Computed values

Calculations on Bi substituting for Si at the 30° Shockley partial in silicon (Fd-3m) (Burgers vector 1/6⟨112⟩, line along ⟨110⟩, glide plane (111), core structure: glide set, with its core atoms paired along the line, one defect per 15.4 Å of line) with HSE06 on r2SCAN geometries (remark: not checked against measurements) yield a ground-state charge of the core-segregated defect with EF at the middle of the band gap of 1 e, a lowest-formation-energy charge state in the bulk crystal, EF at midgap of 1 e and a (+1/0) transition level above the bulk valence band maximum for the defect at the dislocation core of 0.95 eV. Calculations on F trapped at a vacancy of Ti in TiSi (Pnma) with r2SCAN meta-GGA (remark: not checked against measurements) yield a log₁₀ cv for 50% F trapping at 100 °C (cv in vacancies per host atom) of -20.2, a log₁₀ cv for 50% F trapping at 400 °C (cv in vacancies per host atom) of -11.5 and a log₁₀ cv for 50% F trapping at 800 °C (cv in vacancies per host atom) of -7.5. With r2SCAN+rVV10, we obtain for Co(CO)3(NO)/C54-TiSi2(001), clean surface (coverage 0.64 per nm², reacted: split into CoC3O3 (on Si and Ti), N (on Si and Ti) and O (on Si and Ti), 1 Co-N and 1 N-O bonds opened) (remark: not checked against measurements; the thin slab distorts; the surface is metastable, as it has a lower form; other products may be lower) a reactive chemisorption energy, gas-phase reference (negative = exothermic) of -8.02 eV. Calculations on the reaction O-H* + MoO2Cl2 → O-MoO2Cl* + HCl at a full inhibitor layer of 1,3-diisopropylimidazol-2-ylidene (bound by IiPr → IiPr*; 0.9 per nm²) on a-Al2O3 (7.2 OH/nm²) (1.11 nm² periodic slab, gas held at 10 Pa) with transition-state theory on r2SCAN+rVV10 (remark: not checked against measurements; one patch of a glass that a learned potential made; the slab has a lower form; with estimated vibrations) yield a log10 of the rate coefficient for desorption of the gaseous product in s⁻¹ at 400 °C of 10.0 and a log10 of the reaction probability per surface collision at 400 °C of 0.0. With rev-vdW-DF2//r2SCAN+rVV10, we obtain for the reaction C11H19O2* + H2O → Hthd + OH* at a full inhibitor layer of 2,2,6,6-tetramethyl-3,5-heptanedione (enol) (bound by Hthd → C11H19O2* + ½ H2; 1.3 per nm²) on bare Cu(111) (1.48 nm² cell) (remark: r2SCAN+rVV10 missed its lab check on layers' densities and losses; includes a rearrangement of the surface) an ETS − EIS, with the adsorbed state as initial state (IS) of 0.35 eV. Calculations on the gas-phase dissociation ScFCl2 → ScCl2 + F with PBE0-D3(BJ)//ωB97X-D3(BJ) (remark: not checked against measurements) yield a bond dissociation energy D_0 of 6.69 eV. With ωB97M-V//ωB97X-D3(BJ), we obtain for gaseous Si2Cl6 (name: hexachlorodisilane (HCDS)) (remark: not checked against measurements) an EA_adiab of 1.21 eV and a first VDE of the corresponding monoanion of 2.66 eV. Calculations on the gas-phase dissociative electron attachment e⁻ + TaF4(NHMe) → TaF3(NHMe) + F⁻ with ωB97M-V//ωB97X-D3(BJ) (remark: not checked against measurements) yield a minimum energy thermochemically required for the reaction at 0 K of 2.92 eV. Calculations on the reaction O-H* + Mo(NMe2)4 → O-Mo(NMe2)3* + HNMe2 (Mo(NMe2)4 = tetrakis(dimethylamido)molybdenum) on amorphous MoO3 with 4.1 OH per nm² (a model of molybdenum's native oxide) (1.46 nm² cell) with optB88-vdW//r2SCAN+rVV10 (remark: r2SCAN+rVV10 missed its lab check on barriers; a higher saddle may lie on the way; a structure isn't fully relaxed; an unconfirmed saddle; one patch of a glass that a learned potential made) yield an ETS − EIS, with the adsorbed state as initial state (IS) of 0.92 eV and a transition-state energy relative to the separated reactants of -2.70 eV. Calculations on one impact of a neutral 15 eV Ar atom on pristine W(110) (incident along the normal, on a line that passes 0.87 Å from W at the top and 0.84 Å from W 2.1 Å below the top, slab at 0 K) with r2SCAN molecular dynamics (remark: not checked against measurements; one trajectory, not a mean) yield a number of broken bonds remaining in the slab of 0.00. Calculations on tetrakis(dimethylamido)hafnium adsorbed on a full inhibitor layer of ethanethiol (bound by EtSH → C2H5S* + ½ H2; 6.3 per nm²) on pristine Ru(0001) (supercell area of 1.57 nm²) with transition-state theory on r2SCAN+rVV10 (remark: not checked against measurements; with estimated vibrations) yield a base-10 logarithm of the rate constant for desorption of the intact molecule in s⁻¹ at 150 °C of 12.2. With HSE06 on r2SCAN geometries, we obtain for the ISF lying in the (111) plane of indium phosphide (F-43m) a fault energy per unit area of 17.3 mJ/m². With scalar-relativistic MP2, we obtain for an isolated pair of neutral Nb and Lu atoms (lowest electronic state found, relative to the separate atoms) (remark: not checked against measurements) an E_int at R = 1.2 Å of 77.29 eV, an E_int at R = 1.3 Å of 47.60 eV, an E_int at R = 1.4 Å of 28.67 eV and an E_int at R = 2 Å of -1.290 eV. Calculations on gaseous HfF3(NMe2) (name: (dimethylamido)trifluorohafnium) with ωB97M-V without VV10//ωB97X-D3(BJ) yield a permanent electric dipole moment of 2.75 D. Calculations on gas-phase MnI(CO)3⁺ production via e⁻ + MnI(CO)4 → MnI(CO)3⁺ + CO + 2e⁻ with r2SCAN-D4//ωB97X-D3(BJ) (remark: not checked against measurements) yield a minimum energy thermochemically required for the reaction at 0 K of 9.60 eV. Calculations on an O atom (bonded to 2 Hf at 2.00 Å and 1 Ti at 2.04 Å; 2.9 Å from the defect's centre; 2.0 Å into the amorphous HfO2 from the electrode's outer plane) at O on N's site (in the electrode's outer plane) in a stack of amorphous HfO2 film with TiN(001) top and bottom electrodes with r2SCAN ΔSCF (remark: atoms' shifts narrowly missed their lab check; one small model of the interface; the stack has a lower, rebuilt form) yield an O 1s BE shift vs. the same atom without the defect of 0.08 eV. Calculations on a shorted capacitor of polar (Pca21) Hf0.5Zr0.5O2 (001) between Mo(110) electrodes (8 cation planes thick, ordered alloy, bcc Mo strained to fit the film, abrupt single-domain model, polarization counted from cubic fluorite, with 1/2 O removed and 1/2 F added for each outermost cation at its top interface, polarized away from the top interface) with TASK on r2SCAN+rVV10 geometries (remark: the same calculation in HSE06 missed its lab check) yield an electron Schottky barrier height with polarization pointing away from the interface of 1.85 eV, an n-type Schottky barrier with polarisation pointing towards the interface of 1.75 eV, a hole barrier Φh at the interface with negative bound polarization charge of 3.49 eV and a Schottky barrier for holes ΦBp (P toward the contact) of 3.59 eV. With r2SCAN on HSE06 geometries, we obtain for a substitutional La impurity at the Zr site in HZO (Pc) (polar orthorhombic phase, Hf and Zr in alternate (001) planes, charge +1, spin 1, about C1 symmetry, nucleus: Hf with 7 O at 2.02 to 2.27 Å, 7.73 Å from the atom with the most spin) (remark: a lower, rearranged state exists; the defect's images may have set the spin's place; the isotropic part lacks core polarization) an isotropic component of the ¹⁷⁷Hf hyperfine tensor of 6.42 MHz and a ¹⁷⁷Hf anisotropic hyperfine parameter b (A∥ = a + 2b) of 2.50 MHz. With HSE06 hybrid DFT, we obtain for wurtzite AlN with 4.17% In and 4.17% Gd on the cation sublattice (cell and ions relaxed to zero stress, one Al44In2Gd2N48 SQS cell, single ferroelectric domain) (remark: the same calculation in r2SCAN+rVV10 missed its lab check) a d33 of 6.0 pm/V, a d31 of -2.5 pm/V, a d15 of -3.1 pm/V and a d33,f (clamped film, along c) of 4.38 pm/V. With r2SCAN meta-GGA, we obtain for tetragonal (P42/nmc) HfO2 with Al on 3.12% of the cation sites and Ta on 3.12% of the cation sites (stress-free, one quasi-random Hf30AlTaO64 cell) (remark: the same calculation in r2SCAN+rVV10 missed its lab check; the tetragonal cell is distorted, and is tetragonal only on average) a ΔE vs. Pca2_1 of 48.7 meV per formula unit. Calculations on an O atom (bonded to 1 In, 1 Ga and 1 Zn; 2.87 Å from the defect) at an O vacancy holding one H (charge -1; as H on metal; the missing O was bonded to 3 In and 1 Ga; nearest metals In at 1.6 Å, In at 1.8 Å, In at 2.2 Å, Zn at 3.5 Å and Ga at 3.6 Å) in InGaZnO4 in the amorphous phase with r2SCAN meta-GGA (remark: not checked against measurements; a learned potential made the glass; metals trap two of the electrons, and in HSE06 such forms are almost never as stable as charge +1; without the cell's charged background, about 0.2 eV higher per unit of positive charge; with the core hole its sign may differ) yield an O 1s binding energy shift in the initial-state approximation, relative to the O mean in the pristine film of -0.13 eV and a ΔEB(O 1s, initial state) with respect to the same site in the defect-free cell of 0.25 eV. Calculations on the reaction [C4H7O]* + Ru(EtCp)2 → EtCp* + [C4H7O]Ru(EtCp)* (Ru(EtCp)2 = bis(ethylcyclopentadienyl)ruthenium) at a full inhibitor layer of butanal (bound by butanal → C4H7O* + ½ H2; 5.9 per nm²), less one molecule per cell, on pristine Mo(110) (1.54 nm² periodic slab, gas held at 10 Pa) with transition-state theory on optB88-vdW//r2SCAN+rVV10 (remark: not checked against measurements; from a constrained structure, not a true saddle; the final products' energy is unknown; with estimated vibrations) yield a log10 of the net turnover frequency in s⁻¹ at 150 °C, neglecting competing reactions of -63.1, a log10 of the net turnover frequency in s⁻¹ at 250 °C, neglecting competing reactions of -51.3 and a log10 of the net turnover frequency in s⁻¹ at 350 °C, neglecting competing reactions of -43.3. With r2SCAN+rVV10, we obtain for an interstitial Ta atom in In3AlAs4 (P-43m) (atomically ordered alloy) (remark: the spin is unsure; a lower state may be missing) a number of unpaired electrons per defect of charge +5 of 0.0, a number of unpaired electrons per defect of charge +4 of 1, a number of unpaired electrons per defect of charge +3 of 2, a number of unpaired electrons per defect of charge +1 of 2, a Ta local moment for q = +4 (PAW sphere) of 0.54 μB and a Ta local moment for q = +3 (PAW sphere) of 0.90 μB. With B2GP-PLYP-D3(BJ)//ωB97X-D3(BJ), we obtain for the gas-phase dissociative electron attachment e⁻ + 1-C4F8 → C2F5 + C2F3⁻ (parent molecule: octafluoro-1-butene) (remark: not checked against measurements) a minimum energy thermochemically required for the reaction at 0 K of 2.19 eV.